{"compound": "amorphous indium-gallium oxide (1:5 In:Ga)", "system": "O atom (bonded to 2 In and 1 Ga; 3.70 Å from the defect) at interstitial H (charge +1; as a hydroxyl; nearest metals Ga at 2.4 Å, Ga at 2.5 Å, Ga at 2.9 Å, In at 3.0 Å and Ga at 3.1 Å)", "method": "r²SCAN", "remark": "such values missed their lab check; a learned potential made the glass; includes a lasting rearrangement of the glass", "¹⁷O C_Q [MHz]": 5.00, "η (EFG)": 0.73}
{"compound": "rutile SnO2", "space_group": "#136", "system": "substitutional Hg on the Sn site, net spin 2 μB at charge 0 and 1 μB at charge -1", "method": "HISS", "remark": "this method missed its lab check", "(0/-) defect level above the top of the valence band [eV]": 2.00, "(0/-) defect level below the bottom of the conduction band [eV]": 2.05}
{"compound": "zinc-blende ZnS", "space_group": "F-43m", "system": "vacancy of S, net spin 1 μB at charge +1 and 0 μB at charge 0", "method": "HSE06 + one-dimensional multiphonon theory", "remark": "one charge is never the lowest (negative U); one vibration describes it poorly; other routes probably dominate; such values missed their lab check badly, and real capture can be far faster", "hole capture cross-section σp at 150 K via direct multiphonon emission, defect charge q = 0 before capture [cm²]": 4.5e-15, "hole capture cross-section σp at 450 K via direct multiphonon emission, defect charge q = 0 before capture [cm²]": 1.6e-15, "hole trapping coefficient at 300 K via direct multiphonon emission, trap charge state 0 prior to capture [cm³/s]": 2.7e-08, "Ea(σp) near 300 K, q = 0 before capture [eV]": -0.02}
{"compound": "amorphous Ga-Zn oxide (Ga:Zn = 1:2)", "system": "O atom (neighbours Ga at 1.87 Å (which has 4 O), Ga at 1.91 Å (4 O), Ga at 2.01 Å (5 O), Zn at 2.37 Å (4 O); 2.94 Å from the defect) at an O vacancy (charge 0; the missing O was bonded to 1 Ga and 2 Zn; nearest metals Ga at 1.5 Å, Zn at 1.5 Å, Zn at 1.9 Å, Ga at 3.0 Å and Zn at 3.3 Å), 1 eV broadening, energy scale calibrated to ZnO's measured peak", "method": "r²SCAN with a full core hole", "remark": "such values missed their lab check; a learned potential made the glass", "oxygen K-edge photoabsorption onset (defined by σ reaching 0.25 Mb) [eV]": 532.85, "O K-edge XAS centroid (528–548 eV) [eV]": 538.88, "O K-edge XAS peak position (1st of 3 peaks) [eV]": 535.0, "O K-edge XAS peak position (peak 2 of 3) [eV]": 537.8, "O K-edge absorption peak energy (3rd of 3 peaks) [eV]": 542.7}
{"compound": "bare Mo(110) surface", "system": "surface Mo atom (bonded to 10 Mo, and to C of the adsorbate; level with the adsorbate-free surface's top heavy atom; one of 2 alike) beside intact adsorbed NiCp2, coverage 0.89 per nm²", "method": "r²SCAN on r²SCAN+rVV10 geometries", "remark": "partly dissociated, with a bond stretched by over 18%; at best metastable, as a reacted form is lower", "Bader effective charge of molybdenum in the ground state [e]": 0.12, "net Bader charge of the core-ionized molybdenum atom, core-hole charge included [e]": -0.33}
{"compound": "amorphous indium gallium zinc oxide with an atomic ratio of In:Ga:Zn = 2:3:1", "system": "Zn atom (bonded to 4 O; 3.89 Å from the defect) at interstitial H (charge -1; as a hydroxyl; nearest metals In at 2.6 Å, In at 2.7 Å, In at 2.7 Å, In at 2.8 Å and In at 2.9 Å)", "method": "HSE06 on r²SCAN geometries", "remark": "such values missed their lab check; a learned potential made the glass; it may ionize in a larger cell; metals trap two of the electrons, and in HSE06 such forms are almost never as stable as charge +1; includes a lasting rearrangement of the glass", "⁶⁷Zn quadrupole coupling constant (C_Q) [MHz]": -20.2}
{"compound": "4H-SiC", "space_group": "#186", "system": "substitutional Cl on the C site next to substitutional P on the C site, 4H polytype, charge -1, spin 1/2, on the hexagonal site of C and the quasi-cubic site of C, about C1 symmetry, nucleus: C with 4 Si at 1.86 to 1.89 Å, 4.42 Å from the atom with the most spin", "method": "HSE", "remark": "probably depends on the cell's size", "smallest-magnitude principal value of the ¹³C hyperfine tensor [MHz]": 23.3, "¹³C hyperfine tensor eigenvalue with the second-largest absolute value [MHz]": 23.5, "largest-magnitude principal value of the ¹³C hyperfine tensor [MHz]": 25.8, "core contribution to A_iso(¹³C) [MHz]": -0.10}
{"compound": "SiH2I on NbSi2(10-12) with Si termination and an Br precoverage of 6.5 per nm²", "system": "1.53 nm² cell", "method": "optB88-vdW//rev-vdW-DF2", "remark": "the same calculation in rev-vdW-DF2 missed its lab check on clean surfaces; the surface itself rearranges; the layer rearranges into a higher form than its reference, and a lower one may exist; a bond is so stretched that an adsorbate may be little more than its pieces; the clean surface was searched harder than the layer", "ΔE_ads relative to the clean surface (positive = weaker adsorption) [eV]": 1.14}
{"compound": "I-doped CdTe (F-43m, 9.0×10²⁰ cm⁻³, 6.25% of Te sites substituted)", "system": "periodic array of neutral dopants, at the undoped r2SCAN+rVV10 lattice, no spin-orbit coupling", "method": "TASK on r²SCAN geometries", "remark": "not checked against measurements", "EF − EC (rigid-band approximation, undoped host at the same electron concentration) [eV]": 1.025, "electronic density of states at EF from the undoped band structure, rigidly filled with the same number of conduction electrons [per eV per cm³]": 5.3e+21}
{"compound": "MoCo2B4", "space_group": "Immm", "system": "(111) top surface, current along [1-10], single crystal with fully diffuse surfaces", "method": "r²SCAN + a Boltzmann size-effect model", "remark": "not checked against measurements; its bulk resistivity comes from a calculation that missed its lab check", "295 K resistivity of a 5 nm-thick film [μΩ·cm]": 24.2, "295 K resistivity of a 10 nm-thick film [μΩ·cm]": 17.0, "295 K resistivity of a 20 nm-thick film [μΩ·cm]": 13.2}
{"compound": "hydroxylated monoclinic ZrO2(001), with 7.5 bridging OH per nm², after adsorbing 7.5 HCl per nm²", "system": "1.07 nm² cell", "method": "r²SCAN+rVV10", "remark": "a rebuilt layer, which a real surface needn't reach", "initial mean Bader charge on lifted surface O with 2 bonds to added H [e]": -1.28, "mean Bader charge of lifted surface O bonded to 2 H from the added atoms, after modification [e]": -1.21}
{"compound": "gas-phase proton-transfer reaction Hf(OH)2I2 + H2O → Hf(OH)3I + HI", "method": "transition-state theory with Eckart tunneling on ωB97M-V//ωB97X-D3(BJ)", "remark": "this method missed its lab check on rates", "log10 of the high-pressure-limit rate constant (cm³ molecule⁻¹ s⁻¹) at 100 °C": -16.5, "log10 of the high-pressure-limit rate constant (cm³ molecule⁻¹ s⁻¹) at 200 °C": -15.8, "log10 of the high-pressure-limit rate constant (cm³ molecule⁻¹ s⁻¹) at 300 °C": -15.3, "log10 of the high-pressure-limit rate constant (cm³ molecule⁻¹ s⁻¹) at 400 °C": -14.9}
{"compound": "amorphous InGaZnO4 slab bearing 6.9 OH per square nanometer of surface", "system": "band of the Si-H stretch of SiH3 bonded to O (the 2nd highest in wavenumber of 3 such; one mode per cell) at the reacting site after the step O-H* + SiH3(NiPr2) → O-SiH3* + HNiPr2, 1.2 nm² cell", "method": "rev-vdW-DF2", "remark": "one small patch, and a learned potential made the glass; the product may have lower forms", "mean length of the bonds involved in the stretch [angstrom]": 1.502}
{"compound": "HfSiO4", "space_group": "#141", "system": "substitutional Ti on the Hf site next to an O monovacancy, charge -1, spin 1/2, about Cs symmetry, nucleus: O with 1 Si at 1.61 Å, 1 Ti at 2.13 Å and 1 Hf at 2.20 Å, 2.13 Å from the atom with the most spin, mean of 2 alike", "method": "HSE", "¹⁷O HFC principal value Aii (lowest in magnitude) [MHz]": 1.28, "¹⁷O A-tensor eigenvalue of intermediate magnitude [MHz]": 6.58, "¹⁷O A-tensor eigenvalue of largest magnitude [MHz]": 7.43, "A_iso^core(¹⁷O) [MHz]": 0.81}
{"compound": "SiH(NMe2)3 adsorbed on Si(111), with one Cl on each top Si atom", "system": "coverage 0.87 per nm², intact", "method": "HSE06-D3//r²SCAN+rVV10", "remark": "not checked against measurements; the gap nearly closes, so it's sensitive to the cell and method", "adsorbate binding energy Eb (more negative = stronger binding) [eV]": -0.51}
{"compound": "Si–N bond cleavage in the silicon nitride cluster model Si(NHSiH3)2(NH2)-NHSiH3 by F⁻ with NH4⁺ in aqueous solution", "system": "3 further explicit waters, etchant at 1 mol/L, its parts already together, an alternative to the lowest path found, associative path", "method": "ωB97M-V/C-PCM//B3LYP-D4", "remark": "this method missed its lab check; ωB97M-V's Si-N barriers are far below those from measured etch rates", "Δ‡G at 25 °C (greatest increase from the reactants or any preceding local minimum) [kJ mol⁻¹]": 57.6}
{"compound": "Al(Me-amd)(C2H5)2 adsorbed on Al-terminated θ-CuAl2(001)", "system": "Me-amd: N,N'-dimethylacetamidinate", "method": "r²SCAN+rVV10//rev-vdW-DF2", "remark": "the same calculation in rev-vdW-DF2 missed its lab check on binding energies", "free energy of adsorption with harmonic vibrational contributions at 200 °C and 10 Pa [eV]": -0.28, "free energy of adsorption with harmonic vibrational contributions at 300 °C and 10 Pa [eV]": 0.08}
{"compound": "decomposition Mo(PF3)3* → Mo(PF3)2* + PF3* on MoSi2(110) (tetragonal, Mo/Si-terminated)", "method": "harmonic transition-state theory on r²SCAN+rVV10//rev-vdW-DF2", "remark": "the same calculation in rev-vdW-DF2 missed its lab check on barriers; a ligand is bound by another atom than usual; no saddle, and the path may rise further", "log₁₀ of the forward rate constant kf (s⁻¹) at 200 °C": 10.9, "log₁₀ of the forward rate constant kf (s⁻¹) at 300 °C": 11.5, "log₁₀ of the forward rate constant kf (s⁻¹) at 400 °C": 11.7, "log10 kb (s⁻¹ per site, unit coverages) at 300 °C": 13.1}
{"compound": "amorphous gallium-zinc oxide (2:1 Ga:Zn)", "system": "O atom (bonded to 3 Ga; 2.65 Å from the defect) at an O vacancy (charge 0; the missing O was bonded to 2 Ga and 1 Zn; nearest metals Zn at 1.6 Å, Ga at 1.7 Å, Ga at 2.4 Å, Ga at 3.1 Å and Ga at 3.2 Å)", "method": "HSE06 on r²SCAN geometries", "remark": "such values missed their lab check; a learned potential made the glass", "¹⁷O C_Q [MHz]": 7.00}
{"compound": "H-terminated diamond(111), with one H on each top C atom", "system": "ordered monolayer of the alkyne C12H5F17 (C-H* + R-C≡CH → C-CH=CHR*, R = 1H,1H,2H,2H-perfluorodecyl), 3.65 molecules per nm², 2 per cell", "method": "r²SCAN+rVV10 on rev-vdW-DF2 geometries", "remark": "not checked against measurements", "reaction energy per molecule relative to the uncoated surface and gas-phase molecules (negative = favorable) [eV]": -2.11}
{"compound": "NiSi2", "space_group": "#225", "system": "fluorite-type structure, in shear on (001) along [110], other stresses relaxed", "method": "r²SCAN", "remark": "past the first instability in r2SCAN", "shortest interatomic distance d(Si–Si) at the highest stress for pairs that were neighbours before straining [angstrom]": 2.37, "largest separation of initially neighboring silicon atoms at the highest stress reached [angstrom]": 3.28, "shortest Ni–Si bond length at peak stress among bonds present in the unstrained crystal [angstrom]": 2.21, "maximum Ni–Si bond length at peak stress (bonds as defined in the unstrained crystal) [angstrom]": 2.63}
{"compound": "one Cl atom replacing one O atom in amorphous In-Ga-Zn oxide (In:Ga:Zn atomic ratio 5:1:6)", "system": "at an O site originally bonded to Zn at 1.91 Å, Zn at 1.93 Å, Zn at 1.94 Å, Zn at 1.98 Å", "method": "HSE06 (relaxed in HSE06)", "remark": "a learned potential made the glass; not checked against measurements; one site in one model", "Fermi level, counted upwards from the conduction band minimum, at which the ion takes two electrons and parts into a neutral O vacancy and a distant ion (charge +1) [eV]": 0.48}
{"compound": "defect complex V_O + 2 H near the heterointerface of an amorphous La2O3 film on amorphous HfO2", "system": "0.5 Å into the amorphous HfO2 from interface 1", "method": "r²SCAN", "remark": "one site in one model; a lower structure may be missing; includes a wider rearrangement of the stack; not checked against measurements", "defect passivation energy, H2 molecule reference, mid-gap Fermi level of amorphous La2O3 (negative = energy released) [eV]": -0.95}
{"compound": "adsorbed niobium cluster of 5 atoms on clean monoclinic HfO2(-111)", "system": "unreacted with the surface", "method": "GGA-PBEsol", "remark": "the same calculation in r2SCAN+rVV10 missed its lab check", "E_upright/heaped − E_flat [eV]": -0.58}